First-principles data

1. CuHg$_{2}$GaS$_{4}$ [I$\bar{4}$]: hybrid DFT (HSE06) maximum directional lattice thermal conductivity κ$_{lat}$ at T = 300 K (BTE with HSE06 force constants) 1.49 W/m·K
2. MgZrN$_{2}$ [I4$_{1}$/amd]: hybrid DFT (HSE06) maximum directional lattice thermal conductivity κ$_{lat}$ at T = 300 K (BTE with HSE06 force constants) 13.53 W/m·K
3. GaAlSb2 [R3m]: hybrid DFT (HSE06) maximum directional lattice thermal conductivity κ$_{lat}$ at T = 300 K (BTE with HSE06 force constants) 44.12 W/m·K
4. AgCuCdSnSe$_{4}$ [I$\bar{4}$], temperature: 300: hybrid DFT (HSE06) maximum directional lattice thermal conductivity κ$_{lat}$ at T = 300 K (BTE with HSE06 force constants) 2.27 W/m·K, average isotopically pure lattice thermal conductivity at 300 K (BTE, HSE06) 2.13 W/m·K, Γ$_{4ph}$/Γ$_{total}$ of heat-carrying modes (300 K, BTE, HSE06) 28.0 %, thermal-conductivity-weighted median phonon mean free path at 300 K from HSE06 BTE calculations 99.2 nm, phonon thermal conductivity along a at 300 K from the BTE with HSE06 force constants 2.27 W/m·K, κ$_{L}$ along b at 300 K (BTE, HSE06) 2.27 W/m·K
5. zinc blende MgO: hybrid DFT (HSE06) maximum directional lattice thermal conductivity κ$_{lat}$ at T = 300 K (BTE with HSE06 force constants) 122.92 W/m·K
6. Li$_{4}$TiO$_{4}$ [Cmcm]: hybrid DFT (HSE06) maximum directional lattice thermal conductivity κ$_{lat}$ at T = 300 K (BTE with HSE06 force constants) 10.75 W/m·K
7. ScAsTe [Pnma], temperature: 300: hybrid DFT (HSE06) maximum directional lattice thermal conductivity κ$_{lat}$ at T = 300 K (BTE with HSE06 force constants) 6.47 W/m·K, average isotopically pure lattice thermal conductivity at 300 K (BTE, HSE06) 5.19 W/m·K, Γ$_{4ph}$/Γ$_{total}$ of heat-carrying modes (300 K, BTE, HSE06) 3.7 %, thermal-conductivity-weighted median phonon mean free path at 300 K from HSE06 BTE calculations 29.9 nm, phonon thermal conductivity along a at 300 K from the BTE with HSE06 force constants 4.84 W/m·K, κ$_{L}$ along b at 300 K (BTE, HSE06) 6.47 W/m·K
8. LaGaTe2 [R-3m], temperature: 300, grain: 20: hybrid DFT (HSE06) maximum directional lattice thermal conductivity κ$_{lat}$ at T = 300 K (BTE with HSE06 force constants) 0.97 W/m·K, average isotopically pure lattice thermal conductivity at 300 K (BTE, HSE06) 0.87 W/m·K, Γ$_{4ph}$/Γ$_{total}$ of heat-carrying modes (300 K, BTE, HSE06) 25.1 %, thermal-conductivity-weighted median phonon mean free path at 300 K from HSE06 BTE calculations 8.3 nm, phonon thermal conductivity along a at 300 K from the BTE with HSE06 force constants 0.97 W/m·K, κ$_{L}$ along b at 300 K (BTE, HSE06) 0.97 W/m·K